| formula | symmetry | system | theory | remark | result |
|---|---|---|---|---|---|
| the gas-phase reaction MoFCl5 → MoCl5 + F | - | - | ωB97M(2)//PBE0-D3(BJ) | - | bond dissociation energy at 298 K (as an enthalpy) 274.4 kJ mol⁻¹ |
| amorphous indium gallium zinc oxide with an atomic ratio of In:Ga:Zn = 1:4:1 | - | O atom (bonded to 3 Ga; 3.80 Å from the defect) at an O vacancy (charge +2; the missing O was bonded to 1 In and 2 Ga; nearest metals Ga at 1.7 Å, Ga at 2.1 Å, In at 2.8 Å, Zn at 3.0 Å and Ga at 3.4 Å) | r2SCAN | such values missed their lab check; a learned potential made the glass | ¹⁷O quadrupole coupling C_Q (eQV_zz/h) 6.45 MHz; quadrupole asymmetry parameter η 0.31 |
| dissociative ionization of gas-phase SbCl3(PH3) by electron impact to give SbCl2(PH3)⁺ + Cl + 2e⁻ | - | - | CCSD(T)//ωB97X-D3(BJ) | not checked against measurements | thermodynamic threshold energy at 0 K 10.16 eV |
| (0001) face of beta-Si3N4 carrying 6.0 NH2 sites and 6.0 NH sites per nm² | - | band of the antisymmetric N-H stretch of weakly hydrogen-bonded NH2 bonded to Si (3 modes per cell) at the reacting site before the step N-H* + Hf(OMe)4 → N-Hf(OMe)3* + MeOH, cell area 1.5 nm² | r2SCAN+rVV10 | such values missed their lab check in r2SCAN+rVV10; rough for a hydrogen-bonded group | anharmonic frequency (Morse estimate) 3442 cm⁻¹ |
| untwisted (0°) bilayer InSe under in-plane interlayer translation from AbbA BccB to AbbA CaaC | - | with +4% biaxial strain applied, stacking notation starts at the bottom, capitals mark anions | optB86b-vdW | not checked against measurements; sensitive to the choice of valence shells | binding energy per area between adjacent layers 19.10 meV Å⁻²; barrier height along the sliding path 26.92 meV per unit cell; lateral sliding barrier divided by the in-plane cell area 1.777 meV Å⁻²; maximum interlayer shear stress 371 MPa |
| 180° DW on (100) in tetragonal Pb0.833Ca0.167TiO3 | - | one random 180-site configuration | HSE06 on r2SCAN+rVV10 geometries | not checked against measurements | DW energy 258 mJ/m² |
| Al substituting for Sc at the coincidence interface of Al3Sc(111) with Si-terminated 3C-SiC(111) | - | one antisite atom per 1.16 nm², matched at 4:13 surface cells, rotated by 13.9°, SiC strained by 4.1% and 4.1% | RPBE | the same calculation in r2SCAN missed its lab check; an idealized interface, with no sites tried inside the SiC; the conductor would break within itself first | Rice–Wang ΔW_sep per antisite atom, antisite on the Al3Sc fracture surface (negative = embrittling) 0.36 eV |
| WO3(001) (monoclinic, clean surface) | - | ordered monolayer of the carboxylic acid C13H26O2 (R-COOH → RCOO* + H*, R = dodecyl, H* on a surface anion), surface density 1.84 molecules per nm², 1 in each cell | rev-vdW-DF2 | this kind of calculation missed its lab check; such changes were mostly too negative; protons moved, so the layer isn't quite the equation's product | work function change upon coating (vacuum level shift, no band bending) -1.28 eV |
| reactant complex of the gas-phase reaction Hf(N(CH3)2)3Cp + cyclo[OSiH2OSiH2] → Hf(OSiH2OSiH2N(CH3)2)(N(CH3)2)2Cp | - | singlet; second reactant: a molecular model of a siloxane ring of two Si; surface modeled: silica | ωB97X-D3(BJ) | - | r(Si–N) for the bond made in the reaction 1.83 Å; Mayer bond order of the new Si–N bond made by the reaction 0.79 |
| bare Mo(110) | - | O atom (bonded to C, and to 3 Mo of the surface) of intact adsorbed tBuCOOH, coverage 0.89 per nm² | RPBE ΔSCF on r2SCAN+rVV10 geometries | its lab check passed, but had no case like this | O 1s core-electron binding energy (CEBE) from E_F on a scale anchored to one measured line 531.81 eV |
| aminated (001) face of monoclinic-phase HfO2 carrying 3.8 bridge-bonded NH2 and 3.8 bridge-bonded OH per square nanometer, after adsorbing 5.7 molecules of HF per square nanometer | - | 1.05 nm² surface cell | r2SCAN+rVV10 | a rebuilt layer, which a real surface needn't reach; from a provisional projection; the starting surface has a lower form | ⟨ICOHP⟩ of F–Hf bonds, added F bound to 2 Hf -3.92 eV; mean ICOBI per F–Hf bond, added F with 2 Hf neighbours 0.38 |
| LaAlO3 with the perovskite structure | - | (110) epilayer with +2% biaxial strain, sp. gr. C2/c, pseudocubic a ≤ b | PBEsol on r2SCAN+rVV10 geometries | not checked against measurements | average Born effective charge of La along the a axis 4.38 e; mean La BEC along b 4.38 e; avg. La Born effective charge (BEC, cc component) 4.48 e; average Born effective charge of Al along the a axis 2.94 e; mean Al BEC along b 2.94 e; avg. Al Born effective charge (BEC, cc component) 2.94 e |
| AlCl3 on the bare Si(111) (2×2) adatom–rest-atom surface | - | undissociated, 0.65 molecules/nm² | r2SCAN+rVV10 | this method missed its lab check | energy of adsorption from half an isolated Al2Cl6 molecule -1.22 eV |
| bare bixbyite In2O3(111) | - | reaction HfCl4 → HfCl3* + Cl* (dissociative adsorption), 1.78 nm² surface cell | RPBE//r2SCAN+rVV10 | r2SCAN+rVV10 missed its lab check on barriers; a lower path may exist; other bonds change too | E_a from the start of the path 0.46 eV; ΔE_TS with reactants at infinite separation as reference -0.74 eV; E_a,rev 0.08 eV |
| Br–Pb pair (neutral atoms, isolated) | - | head-on approach along the lowest potential curve found, at the stated c.m. energy | scalar-relativistic CCSD(T) | not checked against measurements; lacks spin-orbit coupling, which matters here | distance of closest approach at 1 eV 1.997 Å; distance of closest approach at 3 eV 1.914 Å; distance of closest approach at 10 eV 1.740 Å; distance of closest approach at 30 eV 1.509 Å; distance of closest approach at 100 eV 1.217 Å |
| isolated slab with 8 metal-atom layers built from bulk ferroelectric Pca21 Hf0.5Zr0.5O2 in the (101) orientation | - | 2 H2O adsorbed for every 37 Å² of each face, alternately stacked Hf and Zr planes, polar direction parallel to c | r2SCAN+rVV10 | not checked against measurements; it may have no barrier to the lower form; only metastable | bulk-referenced out-of-plane strain between cation planes 7 and 8 (labeled from the face with positive bound polarization charge) 1.5 % |
| SiH(CH3)2_ads on tungsten (110) | - | - | rev-vdW-DF2 | - | shortest Si–W bond length between adsorbate and surface 2.56 Å; shortest H–W bond length between adsorbate and surface 1.89 Å; longest C-Si bond length in the adsorbate 1.92 Å; internal Si-H bond length of the adsorbate 1.66 Å |
| a-GaZnO (Ga:Zn = 1:1) | - | H atom (neighbours Zn at 1.78 Å (which has 3 O), Zn at 1.80 Å (3 O); nearest O at 2.45 and 2.48 Å; H at 1.52 Å) at an O vacancy holding two H (charge +1; as two H on metals; the missing O was bonded to 2 Ga and 1 Zn; nearest metals Ga at 2.0 Å, Zn at 2.0 Å, Ga at 2.4 Å, Zn at 3.1 Å and Ga at 3.2 Å) | r2SCAN | a learned potential made the glass; the structure isn't a minimum in HSE06; this form is never the stable one in HSE06 | l = 0 component of the spin population in the atom's PAW augmentation sphere 0.118 electrons |
| PdP3 | Im-3 | at the r2SCAN equilibrium geometry | PBEsol + Boltzmann transport with a constant mean free path | not checked against measurements | transverse orbital magnetoresistance ratio averaged over three axes for field times mean free path of 100 T nm 3.8 %; transverse orbital magnetoresistance ratio averaged over three axes for field times mean free path of 1000 T nm 72 %; orbital contribution to the longitudinal magnetoresistance at Bλ = 100 T nm, averaged over x, y and z 2.2 %; orbital contribution to the longitudinal magnetoresistance at Bλ = 1000 T nm, averaged over x, y and z 32 % |
| RuO4 adsorbed on Ru(0001) precovered with 7.9 NH per nm² | - | 1.02 nm² cell | RPBE//rev-vdW-DF2 | the same calculation in rev-vdW-DF2 missed its lab check on clean surfaces; the layer rearranges into a higher form than its reference, and a lower one may exist; an adsorbed state may be short-lived; it may split as it lands; a ligand has nearly left the adsorbed molecule | E_ads − E_ads(clean surface), positive if weaker 1.78 eV |
| zinc-blende GaAs | F-43m | Bi on As's site, neutral, 1e20 defects/cm³, 300 K, relaxation-time approximation | HSE06 (partly with r2SCAN force constants) + T-matrix and Boltzmann transport | the same calculation in r2SCAN missed its lab check | frequency below which phonons carry 50% of the heat 2.0 THz; MFP below which phonons contribute 50% of the lattice thermal conductivity 110 nm |
| LaCl3(10-10) | - | reaction La* + 3 Cl* + 2 Hhfac(g) → La vacancy + LaCl(hfac)2(g) + 2 HCl(g) at a top La atom (originally bonded to 8 Cl), 1.96 nm² cell | HSE06-D3(BJ)//r2SCAN+rVV10 | r2SCAN+rVV10 missed its lab check on which materials etch | overall reaction energy per atom removed 4.12 eV |
| amorphous indium gallium zinc oxide with an atomic ratio of In:Ga:Zn = 1:1:4 | - | Zn atom (bonded to 4 O at 1.92 to 2.01 Å), defect-free, melt-quenched sample 4 | r2SCAN | such values missed their lab check; a learned potential made the glass | electric quadrupole interaction constant C_Q(⁶⁷Zn) 10.7 MHz; quadrupole asymmetry parameter η 0.75 |
| near-interface N dangling bond back-bonded to three Ga for SiO2 on polar GaN faces | - | 0.8 Å into the GaN from interface 2, the N face, (000-1), of GaN against SiO2, total charge 0, reaction: N• + H2 → N-H + H | r2SCAN | one path at one site in one model; not checked against measurements | E_a,rev 0.65 eV |